First-principles data

When the B_{Ni}⁰ defect in NiB (C2/c, no. 15) (32-atom cell) is calculated with DFT-PBEsol, the mean density of states in a window of roughly ±0.4 eV centred on EF is 0.358 states/eV per atom. We ran DFT (r2SCAN) on a neutral Zn vacancy (site 2 of 4) in Zn7S6Se (Imm2) (28-atom cell) and found that its average nearest-neighbor outward relaxation at the defect site is -0.028 angstrom and its largest displacement magnitude among host-lattice atoms is 0.092 angstrom. We ran DFT (r2SCAN) on the Al_{Sn} defect (12-fold site) in Sn3Y2Sb (I41/amd, no. 141) (1 in 12) and found that its mean density of states in a window of roughly ±0.4 eV centred on EF is 0.371 states/eV per atom. When the Ni3Ti2Si4(110) surface (Cmce, no. 64) (4.7 Å film) is calculated with BEEF-vdW (remark: doubtful: it includes the strain energy of another functional's geometry), the surface energy is 1.9 J m⁻². We ran hybrid DFT (HSE06) on the Ti3C2O(010) surface (C2/m, no. 12) (4.5 Å film) and found that its WF is 3.3 eV. We ran DFT-PBEsol on Sr3SSe2 (Immm, no. 71) (remark: without LO-TO splitting) and found that its ω_max(Γ) is 202 1/cm. When Sc2TeSe (P-6m2) is calculated with rev-vdW-DF2, the mean density of states in a window of roughly ±0.2 eV centred on EF is 0.735 states/eV per atom and the mean magnitude of the group velocity on the Fermi surface is 2.796 10⁵ m/s. We ran sX-LDA on the (100) surface of ScInZnSe3 (P21/m) (14.6 Å film) and found that its calculated min. direct gap is 1.878 eV. We ran DFT (r2SCAN) on V2Pd9Bi (P4/mmm) and found that its mean density of states in a window of roughly ±0.4 eV centred on EF is 0.875 states/eV per atom, its spin polarization ratio near the Fermi energy is 56.60 % and its maximum spin magnetic moment on a single atom is 1.624 Bohr magnetons. We ran r2SCAN0 on a neutral F vacancy (site 3 of 4) in KHTeOF4 (P21) (32-atom cell) and found that its calculated energy gap between occupied and unoccupied states is 3.385 eV, its total spin moment ms of the cell is 1 Bohr magnetons and its maximum spin magnetic moment on a single atom is 0.164 Bohr magnetons. When Ba2CoNiGa4 (P-1) is calculated with DFT (r2SCAN), the density ρ is 6.391 g/cc, the average nearest-neighbor distance is 2.633 angstrom, the a-axis length is 6.369 angstrom, the cell length b is 8.164 angstrom, the unit cell dimension c is 8.174 angstrom and the average bond length from Ni to its 6 closest atoms is 2.477 angstrom. When CsH2I (Pmmn) is calculated with OFR2, the photon energy at which the absorption coefficient reaches 10 μm⁻¹ is 4.831 eV, the R at 589 nm is 7.808 %, the refractive index n (λ = 589 nm) is 1.776, the imaginary refractive index (589 nm) is 0.000, the refractive index n (λ = 193 nm) is 1.972 and the imaginary refractive index (193 nm) is 0.924. When Ni7SiAl8 (I4/mmm) (close pair) is calculated with DFT (LDA), the mean density of states in a window of roughly ±0.4 eV centred on EF is 0.327 states/eV per atom. When YKTe4 (P4/nbm, no. 125) is calculated with DFT-PBEsol, the mean atomic volume is 33 Å3/atom. When the Pt_{Au} defect in Zn2AuLaGe (I4mm, no. 107) (1 in 5) is calculated with hybrid DFT (HSE06), the substitution energy is -0.9 eV. When Sn2V5TiO2 (Amm2, no. 38) is calculated with DFT-PBEsol, the E_form is -0.9 eV per atom. We ran MS0 on the RbFrO4(010) surface (C2/m, no. 12) (8.5 Å film) (remark: doubtful: it includes the strain energy of another functional's geometry) and found that its surface energy is 0.2 J m⁻². We ran PBEsol+D3(BJ) on Ca3PClBr2 (P4/mmm, no. 123) and found that its E_form is -2.1 eV per atom. We ran DFT (r2SCAN) on SnHg2GeAs3P (P1, no. 1) and found that its ΔH_mix relative to Hg2SnGeAs4 (I-4) and Hg2SnGeP4 (I-4) is 2.060 meV atom⁻¹. We ran hybrid DFT (HSE06) on the layered perovskite TiSr2O4(100) surface (9.7 Å film) and found that its calculated min. direct gap is 3.719 eV. We ran DFT (r2SCAN) on a vanadium dopant on a Hf site (site 1 of 2) in WTa2HfC4 (R3m, no. 160) (16.7% V) and found that its mean density of states in a window of roughly ±0.4 eV centred on EF is 0.279 states/eV per atom. When the P_{S} defect in GaS (Pnnm, no. 58) (1 in 16) is calculated with WC, the calculated largest Eg near the Fermi energy is 1.529 eV and the calculated energy gap between occupied and unoccupied states is 0.000 eV. As measured, undoped GaS (P63/mmc) has a band gap of 2.4 eV (approximate). We ran DD-r2SCANH on Au substituting for Cd (site 1 of 2) in Mg5Cd3S8 (P-4) (1 in 6) and found that its calculated largest Eg near the Fermi energy is 2.442 eV, its calculated energy gap between occupied and unoccupied states is 0.000 eV, its total spin moment ms of the cell is 1 Bohr magnetons and its maximum spin magnetic moment on a single atom is 0.284 Bohr magnetons. When In3Se4 (Fd-3m, no. 227) is calculated with DFT (r2SCAN), the K0 is 53 GPa. We ran hybrid DFT (HSE06) on Y substituting for La in RbK2LaBr6 (R3) (1 in 4) and found that its calculated largest Eg near the Fermi energy is 5.822 eV and its calculated energy gap between occupied and unoccupied states is 5.822 eV. We ran DFT (r2SCAN) on the Ni2CoFe(10-10) surface (P-3m1, no. 164) (8.5 Å film) and found that its total magnetic moment per atom is 1.5 μ_B/atom. When the Vac_{B}⁰ defect (next to 2 B, 1 Co and 7 Fe) in Co3Fe5B4 (Cm, no. 8) (36-atom cell, from the pure elements) is calculated with hybrid DFT (HSE06) (remark: doubtful: it includes the strain energy of another functional's geometry), the energy of formation is 0.8 eV. When thiospinel Rh2FeS4 is calculated with DFT (LDA), the mean density of states in a window of roughly ±0.4 eV centred on EF is 0.531 states/eV per atom. We ran r2SCAN+SOC on Ir5Ru4 (I4/mmm, no. 139) and found that its E_form is 0.0 eV per atom. When a sheet of HRhS2 (Pmn21) (2 layers) is calculated with r2SCAN+D3(BJ), the energy of cleavage is 0.4 J m⁻². When an isolated sheet of SnTiHfS6 (Cm, no. 8) (3 layers) is calculated with rVV10, the calculated E_gap is 0.6 eV. We ran SCAN on Cd16PS11Te4 (I-4m2) and found that its calculated largest Eg near the Fermi energy is 0.939 eV and its calculated energy gap between occupied and unoccupied states is 0.000 eV.